Computed values

HSE06 ΔSCF on r²SCAN+rVV10 geometries gives a Sb atom (in C4H10O2Sb; bonded to 2 O, and to N of the surface) of the adsorbed product of the step N-H* + Sb(OEt)3 → N-Sb(OEt)2* + EtOH on (0001) surface of β-Si₃N₄ with NH₂ and NH coverages of 6.0 and 6.0 nm⁻² (0.67 nm⁻² coverage) (remark: its lab check passed, but had no case like this; its calibration, in a metal, may not carry over; the product may have lower forms; less sure, as electrons probably drifted into a level that the hole pulls down) a Sb 3d5/2 binding energy (referenced to the vacuum level of the adsorbate-free surface, calibrated to one measured line) of 534.17 eV.